Calculated properties

Calculations on cubic ZrN with DFT-PBE yield a density of states within about 0.2 eV of the Fermi level of 0.338 states/eV per atom and a mean Fermi velocity of 10.10 10⁵ m/s. With DFT-r2SCAN, we obtain for Bi1 Fe2 O6 Ti1 [R3] (remark: not the ground state) a density of states within about 0.2 eV of the Fermi level of 0.474 states/eV per atom, a spin polarisation near the Fermi level of -100 % and a largest spin moment on one atom of 3.919 μB. With DFT-PBEsol, we obtain for Al1 As2 Ga2 N1 [P3m1] (under biaxial strain of +0.75% in the (0001) plane) a density of states within about 0.2 eV of the Fermi level of 0.104 states/eV per atom. Calculations on Ni1 Pt7 [P2/m] (under biaxial strain of -2% in the (001) plane) with DFT-PBEsol yield a density of states within about 0.2 eV of the Fermi level of 1.604 states/eV per atom, a spin polarisation near the Fermi level of -22.78 %, a largest spin moment on one atom of 0.747 μB, an energy relative to the unstrained cell of 16.55 meV/atom and a mean in-plane stress, positive in tension of -9.784 GPa. With DFT-PBEsol, we obtain for Zr4CrC2N3 [I4/mmm] (on the lattice of Zr4TiC2N3) (remark: doubtful: two programs disagree under PBEsol) a density of states within about 0.2 eV of the Fermi level of 0.295 states/eV per atom and a largest spin moment on one atom of 2.593 μB. Calculations on O2 Pb1 Ru1 Se1 [P4/mmm] (under 15 GPa) with DFT-PBEsol yield a density of states within about 0.2 eV of the Fermi level of 0.692 states/eV per atom. Calculations on B1 Pt3 Y1 [Pm-3m] with DFT-PBEsol yield a density of states within about 0.2 eV of the Fermi level of 0.589 states/eV per atom. Calculations on ordered IrGe0.4Si0.6 [P4/mmm] (cell parameters taken from Co5Ge2Si3) with DFT-PBEsol yield a density of states within about 0.2 eV of the Fermi level of 0.653 states/eV per atom. Calculations on SnNiPF [P4/mmm] (at 4 GPa) with DFT-PBE yield a density of states within about 0.2 eV of the Fermi level of 0.968 states/eV per atom, a mean Fermi velocity of 2.455 10⁵ m/s, a spin polarisation near the Fermi level of -78.93 % and a largest spin moment on one atom of 0.682 μB. Calculations on HfMoS4 [P-6m2] with LDA+SOC (remark: doubtful) yield a density of states within about 0.2 eV of the Fermi level of 0.135 states/eV per atom. With rSCAN, we obtain for Be2TaScSn2 [P-3m1] (at 4 GPa) a density of states within about 0.2 eV of the Fermi level of 0.229 states/eV per atom. Calculations on ordered Hf0.25Ti0.75Si0.5Ge0.5 [Pm] (under uniaxial strain of -1% in the [100] direction) with DFT-PBE yield a density of states within about 0.2 eV of the Fermi level of 0.295 states/eV per atom, an energy relative to the unstrained cell of 1.180 meV/atom and a uniaxial stress, positive in tension of -2.400 GPa. With DFT (LDA), we obtain for ordered PtGe0.25Si0.75 [Pm] a density of states within about 0.2 eV of the Fermi level of 0.247 states/eV per atom. Calculations on alpha′-Ag3In [Pm-3m] with rev-vdW-DF2 yield a density of states within about 0.2 eV of the Fermi level of 0.301 states/eV per atom. With AM05, we obtain for Ni2 Sb1 W1 [Fm-3m] a density of states within about 0.2 eV of the Fermi level of 1.242 states/eV per atom, a mean Fermi velocity of 2.528 10⁵ m/s and a largest spin moment on one atom of 0.002 μB. Calculations on a two-dimensional structure of Bi1 Mn2 P1 S6 with DFT-PBE yield a density of states within about 0.2 eV of the Fermi level of 0.359 states/eV per atom, a spin polarisation near the Fermi level of 96.68 % and a largest spin moment on one atom of 3.692 μB.